Calculated properties

DFT-r2SCAN run on Ca2Ni4InAs3 [P-4m2] finished: shear elastic modulus = 41.4 GPa, Young modulus = 110 GPa, Poisson's ratio (μ) = 0.32, density = 6.47 g/cm^3, bulk modulus = 104 GPa, universal anisotropy index (5G_V/G_R + K_V/K_R − 6) = 0.17
DFT-r2SCAN run on tetragonal La4Si2Sb [I-42d] finished: shear elastic modulus = 28.2 GPa, Young modulus = 71.8 GPa, Poisson's ratio (μ) = 0.27, density = 5.73 g/cm^3, bulk modulus = 52.8 GPa, universal anisotropy index (5G_V/G_R + K_V/K_R − 6) = 0.17